DFT results

(101)-oriented alpha-cristobalite SiO2 with 4.9 Q3 Si-OH surface sites per nm², band of the Si-O stretch of O bonded to Hf and Si (mixed with the Hf-O stretch of O bonded to Hf and Si; one mode per cell) at the reacting site before the step O-Hf(OMe)3* + H2S → O-Hf(OMe)2(SH)* + MeOH (earlier: Hf(OMe)4 monomer binds at O-H and loses OMe as MeOH), 1.6 nm² cell | PBEsol | average length of the stretching bonds: 1.614 Å
β-Si3N4(0001) covered with NH2 (6.0 nm⁻²) and NH (6.0 nm⁻²), band of the symmetric N-H stretch of weakly hydrogen-bonded NH2 bonded to Si (4 modes per cell) at the reacting site before the step Ru(chd)(CO)3 → Ru(chd)(CO)2* + CO (chd = 1,3-cyclohexadiene), 1.5 nm² cell | rev-vdW-DF2 | average length of the stretching bonds: 1.021 Å